When W on C's site in C [Fd-3m] (neutral, 2 unpaired electrons) is calculated with r²SCAN + T-matrix (remark: not checked against measurements; leaves out scattering by the defect's spin or reorientation), the lowest resonant phonon-scattering frequency, sharp or broad, from the scattering phase shifts is 4.5 THz. We ran r²SCAN + T-matrix on a Ni interstitial defect in BN (boron nitride) [F-43m, cubic] (q = +2, 2 unpaired spins) (remark: not checked against measurements; the defect's scattering is probably a little low; a charged defect's resonance can depend on the cell's size; leaves out scattering by the defect's spin or reorientation; rough, as a distortion around the defect is nearly unstable) and found that its lowest resonant phonon-scattering frequency, sharp or broad, from the scattering phase shifts is 5.0 THz. When Br on Ge's site in diamond-cubic Ge [Fd-3m] (charge +1) is calculated with HSE06 (partly with r²SCAN force constants) + T-matrix (remark: not checked against measurements; rough, as its electronic state depends on the k-points; rough, as an atom is too loosely held to be harmonic), the lowest resonant phonon-scattering frequency, sharp or broad, from the scattering phase shifts is 1.4 THz. When Pt on Ga's site in wurtzite GaN [P63mc] (charge -1, 2 unpaired electrons) is calculated with r²SCAN + T-matrix (remark: not checked against measurements; the defect's scattering is probably a little low; a charged defect's resonance can depend on the cell's size; leaves out scattering by the defect's spin or reorientation), the lowest resonant phonon-scattering frequency, sharp or broad, from the scattering phase shifts is 1.5 THz. When Fe on the Ga site in alpha-gallia (q = +2, 3 unpaired spins) is calculated with r²SCAN + T-matrix (remark: not checked against measurements; the defect's scattering is probably a little low; a charged defect's resonance can depend on the cell's size; leaves out scattering by the defect's spin or reorientation), the lowest resonant phonon-scattering frequency, sharp or broad, from the scattering phase shifts is 3.4 THz. When Cd on the Si site in 4H-silicon carbide [P6_3mc, hexagonal] (polytype 4H, Si h-site, defect charge +1, spin 2S = 3) is calculated with PBEsol (partly with r²SCAN force constants) + T-matrix (remark: not checked against measurements; the defect's scattering is probably a little low; a charged defect's resonance can depend on the cell's size; leaves out scattering by the defect's spin or reorientation; from a small supercell, whose images affect the defect strongly; sensitive to a small gap between the defect's levels), the lowest resonant phonon-scattering frequency, sharp or broad, from the scattering phase shifts is 3.7 THz. We ran PBEsol (partly with r²SCAN force constants) + T-matrix on Co on the Al site in AlN (aluminum nitride) (q = +2) (remark: not checked against measurements; the defect's scattering is probably a little low; a charged defect's resonance can depend on the cell's size; from a small supercell, whose images affect the defect strongly) and found that its lowest resonant phonon-scattering frequency, sharp or broad, from the scattering phase shifts is 5.8 THz. We ran HSE06 (partly with r²SCAN force constants) + T-matrix on As on Ga's site in ZnInGaO4 [R3m] (ordered model, charge +2) (remark: not checked against measurements; the defect's scattering is probably a little low; a charged defect's resonance can depend on the cell's size; the real, disordered material conducts heat much less well) and found that its lowest resonant phonon-scattering frequency, sharp or broad, from the scattering phase shifts is 5.0 THz. We ran PBEsol (partly with r²SCAN force constants) + T-matrix on P on Mg's site in MgO [Fm-3m] (charge +1) (remark: not checked against measurements; the defect's scattering is probably a little low; a charged defect's resonance can depend on the cell's size) and found that its lowest resonant phonon-scattering frequency, sharp or broad, from the scattering phase shifts is 6.3 THz. We ran r²SCAN + T-matrix on F on the O site in alpha-beryllia (q = +1) (remark: not checked against measurements; the defect's scattering is probably a little low; a charged defect's resonance can depend on the cell's size) and found that its lowest resonant phonon-scattering frequency, sharp or broad, from the scattering phase shifts is 7.1 THz. When As on the O site in monoclinic hafnium dioxide (3-fold O site, q = +1, relaxed to an off-site As_i–V_O-like geometry) is calculated with PBEsol (partly with r²SCAN force constants) + T-matrix (remark: not checked against measurements; the defect's scattering is probably a little low; a charged defect's resonance can depend on the cell's size; the host's anharmonic force constants fit less well than usual), the lowest resonant phonon-scattering frequency, sharp or broad, from the scattering phase shifts is 1.8 THz. When Ca on Al's site in alpha-Al2O3 [R-3c] (charge -1) is calculated with HSE06 (partly with r²SCAN force constants) + T-matrix (remark: not checked against measurements; the defect's scattering is probably a little low; a charged defect's resonance can depend on the cell's size), the lowest resonant phonon-scattering frequency, sharp or broad, from the scattering phase shifts is 5.3 THz.